Relaxed structures from a DFT study of N on O's site near the interface of amorphous SiO2 on amorphous InGaZnO4

They can include metastable forms and reference structures, such as a clean host or a free molecule. Learned potentials proposed many of the starting structures, and made any amorphous part.

A periodic cell (Ga40In40NO299Si70Zn40, charge +4, net moment 1 μB), relaxed in HSE06:
490
Lattice="11 11 0 -11 11 0 0 0 26.3236" pbc="T T T"
O -4.113 15.54 0.026
Si -1.687 10.043 0.134
Si 9.337 10.104 0.074
O -6.248 10.314 0.057
O 4.742 10.328 0.107
O -3.376 9.962 0.217
O 7.654 9.984 0.252
O -1.208 11.514 0.389
O 9.794 11.575 0.364
O -4.284 12.885 0.376
O 6.745 12.909 0.379
O 1.601 7.45 0.49
Zn -2.111 13.111 0.495
O -6.362 14.767 0.516
O 1.609 18.486 0.52
Zn -2.139 2.164 0.564
Zn 0.459 5.778 0.608
O 4.663 14.754 0.553
Zn 0.509 16.822 0.625
O 2.152 2.497 0.702
Ga -4.732 11.151 0.736
Ga 6.281 11.188 0.723
O 2.164 13.511 0.709
O -8.881 10.434 0.808
O 2.093 10.441 0.795
In -5.587 5.783 0.929
In 5.448 5.792 0.985
O -1.437 6.037 0.977
O -4.296 7.411 1.129
O 6.75 7.412 1.149
O -1.388 17.015 1.129
O -0.935 20.058 1.107
O -0.997 9.029 1.215
In -2.345 7.555 1.931
Ga 0.921 8.721 1.907
In -2.27 18.634 1.911
Ga 0.97 19.757 1.893
Zn 2.994 3.876 1.967
Zn 3.016 14.876 1.972
O -1.911 14.22 2.072
O -1.918 3.207 2.168
O 1.071 4.728 2.21
In -9.094 12.003 2.195
In 1.868 12.012 2.172
O 1.086 15.737 2.214
O -4.953 10.807 2.504
O 6.041 10.839 2.483
O 4.314 5.391 2.687
Zn -6.396 9.404 2.744
Zn 4.584 9.436 2.659
O 4.327 16.423 2.679
O 2.681 8.474 2.819
Ga -0.301 14.62 2.832
Ga -0.299 3.607 2.876
O -8.281 8.483 2.853
O -0.047 7.468 3.083
O -10.253 10.283 3.12
O 0.716 10.26 3.12
O -0.024 18.53 3.093
O -4.971 13.842 3.226
O 6.002 13.876 3.181
O 3.484 10.958 3.312
O 0.422 13.011 3.304
Zn -3.122 13.431 3.286
O 0.499 2.036 3.368
O -7.5 10.948 3.362
O -7.83 13.535 3.414
O 3.117 13.539 3.426
Zn 7.857 13.503 3.445
O 8.187 8.6 3.65
Zn 3.656 7.015 3.718
O -2.832 8.559 3.684
Zn 7.402 10.336 3.826
Ga -5.458 15.501 3.828
Ga 5.558 15.536 3.809
Zn 3.663 18.003 3.76
O -3.981 5.645 3.946
Zn 0.791 5.906 3.922
Zn -3.598 10.306 3.877
O -4 16.61 3.881
Zn 0.794 16.925 3.894
In -5.975 12.215 4.021
In 5.007 12.244 3.972
Ga 2.22 9.878 4.134
O 5.135 8.248 4.173
Ga -8.774 9.862 4.175
O -2.47 11.878 4.227
O 8.559 11.859 4.225
O -5.862 8.239 4.284
O -0.664 4.538 4.492
O -0.657 15.509 4.475
In -0.372 0.623 4.652
In -0.388 11.641 4.657
Zn 6.839 7.426 4.76
In -1.026 8.187 4.777
In -1.047 19.184 4.798
O 2.42 6.177 4.949
Zn -4.156 7.418 4.883
O 2.405 17.156 4.946
Ga -8.488 13.213 5.119
O 6.154 10.947 5.24
Ga 2.53 13.221 5.15
O -4.838 10.931 5.298
In -2.588 15.938 5.3
In -2.597 4.953 5.385
O -9.267 11.563 5.404
O 1.71 11.579 5.382
O -6.244 15.629 5.489
O 4.748 15.594 5.461
O 7.284 14.186 5.601
O -8.397 9.021 5.728
O 2.665 9.053 5.679
O -0.44 9.86 5.724
O -3.771 14.238 5.738
O -0.437 20.853 5.743
O -2.435 17.948 5.784
O -2.366 6.964 5.854
Zn 5.042 9.385 5.877
O -6.781 12.919 5.903
O 4.225 12.887 5.875
Zn -5.952 9.322 5.986
O 0.232 7.042 6.101
O 0.169 18.005 6.106
O 1.806 3.586 6.155
O 1.838 14.569 6.247
O -0.927 1.853 6.307
Zn -0.167 3.643 6.312
Ga 3.099 4.951 6.263
In 7.889 12.244 6.333
O -0.953 12.861 6.329
Zn -0.165 14.646 6.342
Ga 3.132 15.982 6.289
In -3.135 12.281 6.357
Ga 1.95 7.551 6.472
Ga 1.876 18.52 6.515
Ga 5.639 14.545 6.736
O 6.178 7.981 6.829
Ga -5.414 14.522 6.766
O -4.765 7.958 6.966
In -9.065 10.482 7.25
In 1.973 10.5 7.226
O -1.552 4.795 7.297
O -1.643 15.785 7.259
O 3.192 6.445 7.396
O -2.846 10.535 7.45
O 8.103 10.489 7.438
O 2.999 17.392 7.449
Ga -0.988 6.648 7.467
O 4.26 10.157 7.535
Ga -1.023 17.606 7.494
Zn -0.99 9.851 7.581
O -6.764 10.162 7.569
Ga -6.555 11.981 7.604
Ga 4.479 11.985 7.589
O 6.098 12.855 7.59
Zn -1.028 20.836 7.597
O -4.433 4.925 7.696
O -4.952 12.856 7.68
O 3.853 3.892 7.879
Zn 5.222 6.65 7.895
Ga 7.473 8.794 7.851
Ga -3.469 8.86 7.892
O 3.963 14.889 7.889
O -4.658 15.9 7.919
O 1.652 8.606 8.143
O -8.29 12.236 8.219
O 2.728 12.252 8.155
O -1.828 19.106 8.228
O 1.576 19.622 8.204
Zn -0.684 1.651 8.328
O -1.772 8.14 8.27
Zn -5.314 6.641 8.401
Zn -0.701 12.65 8.357
O 8.448 13.239 8.438
Ga 2.364 14.007 8.437
Ga 2.343 2.988 8.523
O -10.738 10.974 8.452
O 0.297 10.974 8.453
O -2.592 13.24 8.501
Ga -3.049 4.042 8.594
Ga -3.103 15.047 8.592
O 0.526 3.238 8.741
O 0.412 6.138 8.719
O 0.523 14.242 8.703
O 0.354 17.146 8.751
In 2.287 6.97 9.371
Ga 6.778 12.5 9.37
In 2.282 17.951 9.39
O -6.659 7.642 9.537
O 4.447 7.606 9.504
Ga -4.253 12.499 9.457
Ga -0.232 4.693 9.62
O -4.169 9.13 9.593
O 6.825 9.055 9.574
In 4.752 9.634 9.635
Ga -0.22 15.669 9.632
In -6.275 9.626 9.678
O 5.014 11.718 9.667
Zn -6.184 15.124 9.733
O -6.01 11.706 9.765
Zn 4.786 15.089 9.796
O -2.065 15.945 9.839
O -2.06 4.893 9.928
Zn 0.9 9.653 9.942
O 6.588 14.31 9.939
Zn 0.887 20.608 9.963
O -4.428 14.286 10.087
O 3.087 14.004 10.236
O -7.885 14.029 10.286
O -4.723 6.144 10.444
O 3.503 5.581 10.532
O 3.463 16.548 10.578
O 2.841 10.102 10.661
In 8.32 9.704 10.823
O -8.157 10.108 10.772
O 7.651 11.714 10.785
In -2.675 9.658 10.894
O -0.72 10.302 10.87
O 10.286 10.309 10.856
O -3.43 11.698 10.92
O 1.367 7.982 11.041
In -7.843 12.106 10.99
In 3.197 12.098 10.973
O 1.384 18.968 11.093
Ga -3.094 5.821 11.214
O 0.514 4.973 11.298
Ga -6.243 6.713 11.332
Ga 4.746 6.835 11.278
O 0.485 15.932 11.316
Ga -2.853 16.836 11.25
O -4.676 16.95 11.328
O -1.238 2.474 11.42
O -1.195 13.416 11.413
Zn 2.364 4.326 11.514
Zn 2.321 15.252 11.511
O -2.057 7.265 11.681
O -1.902 18.316 11.664
Ga -0.432 0.862 11.825
In 7.735 13.64 11.767
Ga -0.366 11.839 11.864
In -3.21 13.574 11.871
O 1.282 1.519 11.966
O 1.336 12.498 11.985
O -6.297 8.454 12.144
O 4.712 8.575 12.07
In 0.08 6.91 12.303
O 5.78 13.363 12.406
In 0.183 17.867 12.386
Zn -0.506 3.851 12.574
O -3.396 4.6 12.568
In 2.665 8.921 12.616
Zn -0.539 14.818 12.623
O -2.885 15.527 12.575
In -8.345 8.883 12.661
O -3.474 9.465 12.82
O 7.532 9.533 12.752
O -5.151 13.784 12.856
O 4.389 5.906 13.083
O 3.655 12.001 13.051
O -7.333 12.363 13.075
O 4.586 16.656 13.067
In -4.843 15.821 13.314
O 2.037 6.921 13.41
O 9.957 11.028 13.425
O 2.473 15.121 13.446
O 2.232 17.828 13.392
O 2.412 4.219 13.477
Zn -2.515 7.881 13.545
Ga -5.26 9.18 13.546
Ga 5.763 9.183 13.548
O -1.009 10.986 13.453
Zn -2.433 19.01 13.469
Si 5.121 12.463 13.603
O -0.733 5.481 13.657
O -0.617 8.354 13.694
Zn -3.031 11.145 13.686
O -5.065 11.189 13.724
Zn 7.921 11.214 13.716
Si -5.86 12.592 13.691
O -0.623 16.469 13.707
O -0.555 19.377 13.727
O -9.577 10.108 13.784
O 1.427 10.054 13.767
In 1.82 2.085 13.919
Si 2.984 5.703 13.886
In 5.963 15.164 13.88
Si 3.141 16.569 13.889
O 5.93 11.075 13.953
O -2.722 12.997 14.037
In 1.957 13.013 13.966
O 8.199 13.104 14.015
O -0.193 2.691 14.104
O -0.099 13.612 14.13
Si -0.103 9.808 14.154
Si -0.122 20.871 14.16
O 6.783 7.762 14.378
O -4.378 7.778 14.454
O 4.139 9.041 14.619
O -6.835 9.308 14.651
O 5.007 13.543 14.77
Si -1.554 2.542 14.975
Si -1.471 13.458 14.98
Si -1.247 5.458 15.178
O -6.045 13.182 15.221
Si -1.152 16.376 15.219
O -2.372 6.63 15.347
O -4.653 16.288 15.27
O -4.65 5.272 15.505
O 3.316 5.758 15.487
O 3.442 16.578 15.479
O -2.282 17.534 15.456
Si -3.904 17.657 15.544
O -1.866 4.025 15.573
Si -4.006 6.696 15.613
O -1.811 14.938 15.559
O -0.471 9.927 15.749
O -0.595 21.025 15.716
O 1.852 1.908 15.893
O 2.098 12.655 15.915
O -1.333 1.521 16.203
O -0.035 5.842 16.179
Si 4.047 9.4 16.172
Si -6.933 9.697 16.194
O -1.285 12.417 16.208
O 0.115 16.647 16.154
O -2.995 10.483 16.475
O -5.658 10.843 16.508
O -8.21 10.547 16.641
O 7.93 10.653 16.585
O 5.435 10.004 16.715
O 2.804 10.226 16.716
Si -1.385 10.877 16.653
Si 9.532 10.983 16.67
Si -5.9 12.58 16.678
Si 3.38 6.183 17.003
O 6.716 7.288 16.998
O 4.024 7.867 17.039
Si 3.628 16.062 17.006
O -4.273 7.33 17.077
Si -8.617 12.068 17.109
O 4.403 14.669 17.09
O -6.566 8.57 17.243
Si 2.468 11.784 17.173
O 6.195 12.567 17.329
Si -4.195 10.994 17.403
Si 6.546 10.995 17.372
O -4.44 12.619 17.389
O -7.176 12.749 17.604
O 2.145 15.915 17.649
Si 0.642 16.503 17.649
O 2.045 5.736 17.74
Si 0.398 5.783 17.707
Si 5.44 7.275 17.933
Si -5.634 7.432 17.937
Si 4.924 13.413 17.932
O 4.482 17.103 17.92
O 4.658 5.84 17.959
O 3.743 12.318 18.019
O -1.095 10.705 18.222
O 10.072 10.764 18.166
O 1.273 11.731 18.254
O 0.63 18.001 18.263
O -9.603 12.04 18.365
O -3.719 15.455 18.404
O -0.326 4.559 18.464
O 0.115 7.171 18.493
O -0.36 15.565 18.504
O -4.353 10.357 18.83
O 6.634 10.534 18.928
Si -0.018 0.73 19.085
Si -0.098 11.68 19.066
N -4.293 14.745 19.081
O -0.908 2.073 19.242
O -0.876 13.082 19.184
O 5.76 8.046 19.292
O -5.143 7.945 19.403
O 5.355 13.982 19.396
O 2.397 8.122 19.649
O 2.645 19.075 19.6
Si -0.651 3.578 19.715
Si -0.603 14.564 19.737
Si 1.191 18.367 19.715
Si 0.912 7.469 19.86
Si 5.851 9.579 19.941
Si -5.043 9.457 20.002
O 4.277 9.924 20.132
O -6.573 9.877 20.313
O 3.151 14.999 20.399
O -10.699 11.046 20.498
O 0.158 11.11 20.545
O 0.212 19.404 20.47
O 0.686 3.487 20.618
O 1.16 6.069 20.62
Si 4.726 14.797 20.635
O 1.353 17.006 20.556
O -1.854 4.121 20.658
O 3.116 4.192 20.688
O 0.059 8.492 20.74
O 0.697 14.482 20.678
O -1.85 15.056 20.659
Si 3.21 8.93 20.803
O 5.312 16.301 20.841
O 5.361 5.561 20.89
Si -7.631 8.781 20.866
Si 1.811 15.557 21.079
Si 1.621 4.639 21.158
O -4.219 9.708 21.343
Si 0.649 20.711 21.329
O 6.521 9.61 21.385
Si 0.553 9.861 21.46
Si -6.511 15.318 21.457
O -6.912 7.609 21.731
O 3.978 7.806 21.742
O -8.771 9.578 21.686
O 2.159 9.754 21.688
O -5.842 13.991 21.942
Si -5.936 6.354 22.048
O 4.963 13.969 21.999
Si 5.002 6.642 22.058
Si -2.165 3.973 22.247
Si -2.142 14.97 22.24
O -4.478 6.94 22.384
O 7.538 14.064 22.494
O -3.319 13.91 22.551
O 1.981 15.714 22.669
O -0.143 20.742 22.715
O 1.64 4.753 22.765
O 6.313 7.043 22.811
O -2.07 8.069 22.83
Si 6.758 10.364 22.827
O 6.107 11.834 22.84
O -2.631 16.414 22.811
O -2.157 19.027 22.81
O 4.145 5.321 22.895
O -0.154 9.943 22.881
Si -4.233 10.329 22.855
O 8.363 10.591 22.936
O -4.923 11.798 22.894
O -0.843 3.409 22.981
O -2.396 5.432 22.958
Si -4.759 13.378 23.018
Si 6.122 13.433 22.975
O -0.778 14.589 22.999
Si -3.103 6.885 23.186
O -2.671 10.606 23.202
O 4.431 16.531 23.314
Si -3.136 17.859 23.29
Si 9.427 9.459 23.356
Si -1.562 9.474 23.483
Si 2.732 5.013 23.895
O -4.92 9.34 23.892
Si 2.975 16.048 23.88
O 6.181 9.465 24.007
O -5.17 13.936 24.481
O 5.798 13.881 24.496
Si -0.417 3.452 24.552
O 2.562 6.399 24.649
Si -0.397 14.511 24.57
O 2.939 3.655 24.721
O 2.425 17.334 24.714
O 0.722 2.328 24.79
O -3.383 6.907 24.791
O 0.75 13.403 24.8
O 3.002 14.689 24.773
O -3.252 17.871 24.903
O -1.388 20.441 24.945
O -8.143 9.074 25.072
O 2.889 9.088 25.086
O -1.341 9.31 25.057
O -8.022 11.9 25.104
O 2.985 11.923 25.111
O -0.01 4.919 25.153
O -0.093 15.974 25.229
O -1.846 3.227 25.314
O -1.846 14.202 25.278
Si 2.215 2.32 25.418
Si 2.259 13.377 25.416
In -2.289 5.285 25.638
Si 2.832 7.596 25.739
In -4.769 8.41 25.664
In 6.302 8.434 25.714
Si 2.797 18.564 25.701
In -2.245 16.235 25.817
Si -7.836 10.461 25.892
Si 3.163 10.493 25.905
Si -5.043 14.216 26.084
Si 5.962 14.221 26.068
O -6.652 7.278 26.191
O 4.377 7.286 26.229
O -4.117 4.56 26.289

A periodic cell (Ga40In40NO299Si70Zn40, charge +3, net moment 2 μB), relaxed in HSE06:
490
Lattice="11 11 0 -11 11 0 0 0 26.3236" pbc="T T T"
O -4.103 4.554 0.034
Si -1.723 10.066 0.134
Si 9.328 10.077 0.09
O -6.285 10.317 0.075
O 4.722 10.309 0.105
O -3.411 9.967 0.216
O 7.639 9.96 0.219
O -4.309 12.885 0.31
O -1.258 11.536 0.418
O 9.775 11.553 0.374
O 6.719 12.894 0.358
Zn -2.149 2.15 0.531
O 1.568 7.479 0.52
Zn -2.16 13.142 0.496
O -6.358 14.744 0.498
O 4.651 14.766 0.537
O 1.588 18.476 0.524
Zn 0.446 5.805 0.599
Zn 0.472 16.807 0.585
O 2.144 2.499 0.709
Ga -4.761 11.164 0.721
Ga 6.272 11.165 0.702
O 2.154 13.508 0.706
O -8.919 10.426 0.807
O 2.072 10.441 0.796
In -5.598 5.796 0.925
In 5.421 5.758 0.924
O -1.453 6.038 1.019
O -1.43 17.018 1.041
O -4.314 7.429 1.115
O 6.724 7.378 1.121
O -1.022 9.043 1.2
O -0.967 20.051 1.157
In -2.366 7.578 1.93
Ga 0.916 8.739 1.901
In -2.306 18.598 1.908
Ga 0.945 19.744 1.902
Zn 2.991 3.876 1.952
Zn 3.001 14.881 1.959
O -1.906 3.177 2.147
O -1.935 14.224 2.091
O 1.067 4.735 2.199
In -9.107 11.999 2.183
In 1.858 12.017 2.173
O 1.057 15.738 2.197
O -4.957 10.829 2.499
O 6.045 10.832 2.47
O 4.321 5.389 2.67
Zn -6.4 9.408 2.735
Zn 4.579 9.437 2.652
O 4.317 16.423 2.674
O 2.692 8.487 2.821
Ga -0.32 14.619 2.836
Ga -0.296 3.607 2.861
O -8.301 8.478 2.859
O -0.041 7.491 3.088
O -10.265 10.278 3.136
O 0.717 10.272 3.118
O -0.046 18.507 3.096
O -4.964 13.858 3.23
O 6.007 13.876 3.176
O -7.511 10.943 3.348
O 3.482 10.971 3.306
O 0.415 13.018 3.312
Zn -3.123 13.426 3.318
O 0.515 2.046 3.389
O -7.822 13.526 3.389
Zn 7.862 13.49 3.423
O 3.111 13.556 3.422
Zn 3.664 7.016 3.704
O -2.843 8.575 3.691
O 8.176 8.58 3.653
Zn 7.4 10.327 3.823
Ga -5.462 15.515 3.831
Ga 5.554 15.537 3.798
Zn 3.655 18.004 3.756
O -3.988 5.649 3.934
Zn 0.797 5.915 3.905
Zn -3.624 10.316 3.901
O -3.994 16.612 3.911
Zn 0.792 16.917 3.888
In -5.988 12.228 3.988
In 5.01 12.243 3.966
Ga 2.222 9.881 4.13
O 5.139 8.253 4.177
Ga -8.777 9.862 4.18
O 8.562 11.853 4.227
O -5.869 8.239 4.276
O -2.481 11.874 4.261
O -0.676 4.546 4.467
O -0.667 15.511 4.486
In -0.367 0.617 4.657
In -0.392 11.642 4.665
Zn 6.834 7.425 4.784
In -1.032 8.186 4.78
In -1.054 19.181 4.801
O 2.423 6.196 4.939
Zn -4.161 7.42 4.881
O 2.4 17.155 4.944
Ga -8.512 13.232 5.086
Ga 2.529 13.231 5.145
O 6.153 10.947 5.232
O -4.888 10.941 5.305
In -2.599 15.933 5.334
In -2.596 4.955 5.367
O -9.253 11.566 5.411
O 1.712 11.591 5.382
O -6.244 15.643 5.498
O 4.754 15.607 5.457
O 7.288 14.189 5.598
O -8.384 9.028 5.739
O 2.668 9.063 5.678
O -0.405 9.852 5.721
O -2.375 6.961 5.847
O -3.785 14.228 5.769
O -2.432 17.95 5.814
O -0.436 20.848 5.752
Zn 5.036 9.385 5.876
O 4.228 12.903 5.867
O -6.783 12.956 5.869
Zn -5.968 9.311 5.993
O 1.793 3.621 6.078
O 0.226 7.028 6.1
O 0.168 18.014 6.122
O -0.912 1.861 6.307
Zn -0.157 3.654 6.279
Ga 3.092 4.957 6.272
In 7.9 12.251 6.333
O -0.946 12.872 6.333
O 1.841 14.572 6.261
Zn -0.165 14.658 6.348
Ga 3.136 15.99 6.285
In -3.138 12.292 6.397
Ga 1.947 7.553 6.453
Ga 1.871 18.533 6.527
Ga 5.651 14.554 6.727
Ga -5.433 14.528 6.79
O 6.173 7.984 6.85
O -4.765 7.96 6.966
In 1.968 10.507 7.22
O -1.547 4.786 7.287
In -9.063 10.496 7.269
O -1.645 15.787 7.287
O 3.175 6.456 7.394
O -2.827 10.508 7.396
O 8.111 10.492 7.427
Ga -0.987 6.637 7.472
O 4.255 10.183 7.52
Ga -6.567 11.977 7.488
O 2.982 17.388 7.455
Ga -1.03 17.617 7.505
Zn -0.974 9.829 7.573
O -6.751 10.167 7.595
Ga 4.476 12.009 7.578
O 6.107 12.861 7.584
Zn -1.02 20.843 7.612
O -4.425 4.927 7.699
O -4.992 12.841 7.743
O 3.846 3.921 7.9
Zn 5.221 6.669 7.949
Ga 7.474 8.805 7.861
Ga -3.469 8.862 7.897
O 3.971 14.89 7.88
O -4.655 15.873 7.936
O 1.604 8.618 8.12
O -8.248 12.247 8.211
O 2.723 12.263 8.156
O 1.583 19.633 8.216
Zn -0.65 1.677 8.326
O -1.775 8.129 8.265
O -1.83 19.118 8.251
Zn -5.308 6.647 8.397
Zn -0.705 12.653 8.353
O 8.466 13.239 8.438
Ga 2.355 14.022 8.418
O -10.731 10.984 8.469
O 0.289 10.982 8.452
O -2.604 13.214 8.498
Ga 2.421 2.976 8.647
Ga -3.031 4.043 8.586
Ga -3.099 15.022 8.623
O 0.392 6.136 8.739
O 0.517 14.248 8.719
O 0.589 3.231 8.799
O 0.335 17.155 8.776
In 2.249 7.003 9.365
Ga 6.787 12.503 9.367
In 2.278 17.958 9.399
O -6.655 7.653 9.519
O 4.352 7.677 9.472
Ga -4.304 12.489 9.534
O 6.821 9.097 9.577
O -4.157 9.177 9.593
In 4.752 9.669 9.611
Ga -0.207 4.68 9.65
In -6.286 9.634 9.732
O 5.011 11.744 9.66
Ga -0.234 15.673 9.654
Zn 4.803 15.086 9.773
Zn -6.063 15.291 9.774
O -2.042 4.874 9.937
Zn 0.868 9.678 9.944
O 6.604 14.313 9.934
O -2.072 15.889 9.904
O -5.988 11.669 9.964
Zn 0.925 20.637 10.007
O -4.4 14.266 10.139
O 3.088 14.018 10.219
O -4.697 6.159 10.436
O -7.788 14.027 10.375
O 3.434 5.643 10.559
O 3.496 16.553 10.559
O 2.831 10.121 10.651
O -4.768 16.988 10.679
In 8.334 9.7 10.839
O -8.178 10.129 10.847
O 7.663 11.715 10.782
In -2.696 9.728 10.918
O 10.307 10.318 10.889
O -0.735 10.353 10.88
In 3.168 12.116 10.946
O 1.324 8.018 11.044
O -3.386 11.755 10.979
O 1.385 18.959 11.106
Ga -3.074 5.82 11.216
Ga 4.751 6.855 11.221
In -7.757 12.114 11.153
Ga -3.023 16.871 11.173
O 0.524 4.969 11.336
Ga -6.222 6.722 11.316
O 0.523 15.947 11.319
O -1.203 2.465 11.463
Zn 2.38 4.328 11.541
O -1.199 13.482 11.501
Zn 2.366 15.275 11.502
O -1.994 18.306 11.634
O -2.034 7.249 11.707
In 7.764 13.639 11.76
Ga -0.382 0.86 11.871
Ga -0.392 11.871 11.897
In -3.217 13.655 11.924
O 1.319 12.536 12
O 1.326 1.546 12.054
O -6.265 8.46 12.097
O 4.727 8.558 12.067
In 0.087 6.911 12.321
O 5.805 13.359 12.388
In 0.138 17.866 12.358
Zn -0.491 3.849 12.617
O -3.39 4.593 12.562
In 2.668 8.946 12.57
O -3.18 15.678 12.589
In -8.327 8.852 12.723
Zn -0.348 14.785 12.666
O -3.474 9.483 12.841
O 7.527 9.522 12.772
O 3.668 11.982 13.01
O -5.16 13.727 13.001
O 4.51 5.872 13.066
O 4.565 16.649 13.066
O -7.318 12.334 13.28
O 2.124 6.93 13.363
O 9.947 11.024 13.446
O 2.452 15.107 13.438
O 2.198 17.799 13.4
O 2.491 4.24 13.514
Ga 5.763 9.187 13.545
O -1.011 10.993 13.482
Zn -2.476 18.96 13.455
Zn -2.503 7.892 13.55
Ga -5.258 9.152 13.555
Si 5.127 12.461 13.571
O -0.727 5.485 13.69
O -0.597 8.361 13.72
O 1.442 10.079 13.733
Zn 7.927 11.22 13.729
In -4.915 15.669 13.653
O -0.701 16.446 13.676
O -0.604 19.352 13.712
O -9.616 10.068 13.795
Zn -3.035 11.149 13.766
Si 3.072 5.73 13.866
O 5.939 11.084 13.944
O -5.05 11.164 13.863
Si -5.844 12.559 13.898
In 5.957 15.164 13.859
Si 3.122 16.554 13.894
In 1.836 2.113 14.021
O -2.699 13.026 14.044
In 1.999 12.984 13.98
O 8.218 13.113 14.037
O -0.168 2.704 14.167
Si -0.078 9.822 14.164
O -0.058 13.608 14.207
Si -0.155 20.839 14.168
O -4.367 7.716 14.399
O 6.746 7.714 14.387
O 4.141 9.075 14.602
O -6.894 9.164 14.559
O 4.969 13.548 14.724
Si -1.547 2.544 15.012
Si -1.456 13.452 15.014
Si -1.247 5.465 15.212
Si -1.171 16.371 15.212
O -2.378 6.627 15.394
O -5.944 13.26 15.412
O -4.639 5.236 15.501
O 3.426 5.831 15.465
O -4.663 16.311 15.525
O 3.418 16.543 15.485
O -2.287 17.539 15.476
O -1.854 4.026 15.614
Si -4.022 6.675 15.605
O -1.829 14.937 15.574
Si -3.896 17.702 15.619
O -0.64 20.983 15.723
O -0.369 9.961 15.766
O 2.152 12.686 15.932
O -8.978 12.93 15.989
Si -6.917 9.532 16.138
Si 4.045 9.452 16.149
O 0.104 16.641 16.137
O -1.315 1.502 16.22
O -0.024 5.858 16.192
O -1.309 12.401 16.233
O -5.538 10.368 16.413
O -2.919 10.357 16.411
O -8.18 10.443 16.536
O 7.918 10.664 16.61
O 5.428 10.054 16.696
O 2.783 10.241 16.695
Si -1.364 10.845 16.662
Si 9.524 10.965 16.687
Si 3.43 6.268 16.985
O -4.371 7.338 17.036
O 6.754 7.407 17.043
O 4.046 7.939 17.027
Si -5.772 12.992 16.977
O 4.306 14.58 17.046
Si 3.584 16 17.005
O -6.819 8.294 17.147
Si -8.51 11.924 17.112
Si 2.473 11.792 17.187
Si -4.238 10.736 17.276
O 6.193 12.606 17.304
Si 6.532 11.034 17.379
O -4.358 12.366 17.372
Si 0.598 16.48 17.649
Si 0.449 5.801 17.708
O 2.096 5.776 17.683
O -7.071 12.479 17.726
O 2.101 15.899 17.657
Si -5.741 7.344 17.903
Si 4.903 13.398 17.933
O -5.557 14.521 17.907
O 4.681 5.959 17.995
Si 5.458 7.394 17.959
O 4.503 16.936 17.959
O 3.762 12.26 18.056
O -1.068 10.667 18.229
O 10.066 10.742 18.179
O 1.261 11.777 18.241
O -9.537 11.865 18.342
O 0.558 17.966 18.291
O -0.22 4.556 18.473
O 0.169 7.183 18.5
O -0.407 15.511 18.471
O -4.284 10.197 18.774
O 6.576 10.612 18.942
Si 0.034 0.685 19.067
Si -0.088 11.645 19.081
N -5.458 14.454 19.131
O -0.781 2.074 19.196
O -0.898 13.029 19.24
O 5.775 8.135 19.321
O -5.257 7.877 19.364
O 5.335 14.007 19.376
O 2.607 19.058 19.584
Si -0.545 3.566 19.719
O 2.436 8.154 19.665
Si -0.634 14.534 19.732
Si 1.158 18.351 19.726
Si 0.973 7.456 19.872
Si -5.059 9.392 19.942
Si 5.857 9.649 20
O -6.585 9.862 20.242
O 4.289 9.939 20.277
O 3.185 4.154 20.364
O 3.14 14.978 20.442
O -10.704 11.034 20.507
O 0.241 11.043 20.531
O 0.199 19.392 20.504
O -1.788 4.086 20.623
O 1.26 6.035 20.569
Si 4.723 14.796 20.64
O -1.89 15.047 20.637
O 1.341 16.993 20.565
O 0.766 3.477 20.656
O 0.672 14.483 20.664
Si -6.266 15.047 20.671
O 0.092 8.426 20.786
Si -7.638 8.777 20.825
O 5.304 16.3 20.846
O 5.341 5.507 20.876
Si 3.253 8.868 20.89
Si 1.79 4.614 21.079
Si 1.788 15.544 21.091
O -4.27 9.636 21.313
Si 0.657 20.708 21.345
O 6.624 9.719 21.387
Si 0.585 9.806 21.488
O -6.931 7.611 21.711
O 4.006 7.694 21.739
O -8.758 9.582 21.665
O 2.175 9.661 21.784
O -5.882 13.99 21.783
Si -5.962 6.357 22.044
O 5.004 13.951 21.984
Si 5.013 6.501 22.137
Si -2.127 3.988 22.209
Si -2.159 14.955 22.229
O -4.515 6.943 22.413
O 6.444 7.066 22.536
O -3.394 13.958 22.508
O 7.579 14.069 22.464
O 1.971 4.734 22.658
O 1.926 15.699 22.684
O -0.107 20.771 22.745
O -2.106 8.085 22.83
Si -4.272 10.329 22.795
O -4.962 11.801 22.762
O -2.07 19.024 22.813
O -2.395 5.455 22.872
O -0.182 9.951 22.874
Si 6.79 10.382 22.873
O 6.156 11.859 22.934
Si -4.844 13.389 22.911
O -2.533 16.408 22.864
O -0.806 3.455 22.97
Si 6.167 13.461 22.981
O -0.81 14.488 22.97
O -2.708 10.622 23.133
O 8.391 10.584 23.057
Si -3.114 6.878 23.172
Si -3.113 17.876 23.213
O 4.376 5.543 23.295
O 4.383 16.527 23.296
Si -1.525 20.447 23.4
Si -1.601 9.5 23.46
Si 2.928 5.055 23.905
O -4.945 9.386 23.89
Si 2.939 16.04 23.881
O 6.142 9.435 23.977
O -5.259 13.879 24.4
O 5.837 13.97 24.483
Si -0.418 14.479 24.545
Si -0.438 3.471 24.551
O 2.404 6.343 24.73
O 2.399 17.325 24.724
O 0.716 2.372 24.809
O 2.956 3.675 24.755
O -3.387 6.879 24.781
O 0.734 13.381 24.801
O 2.984 14.675 24.766
O -3.326 17.892 24.824
O -1.392 9.363 25.039
O -1.325 20.388 24.989
O -8.17 9.073 25.074
O 2.853 9.072 25.088
O -8.05 11.907 25.111
O 2.972 11.91 25.113
O -0.104 4.95 25.166
O -0.11 15.958 25.171
O -1.88 3.207 25.279
O -1.864 14.196 25.265
Si 2.22 2.355 25.417
Si 2.243 13.363 25.412
In -4.776 8.415 25.639
In -2.292 5.282 25.67
Si 2.78 7.571 25.731
In 6.263 8.403 25.684
In -2.279 16.259 25.703
Si 2.775 18.563 25.703
Si -7.869 10.465 25.892
Si 3.141 10.474 25.902
Si -5.076 14.202 25.991
Si 5.964 14.233 26.073
O -6.668 7.28 26.179
O 4.335 7.265 26.209
O -4.147 15.536 26.215
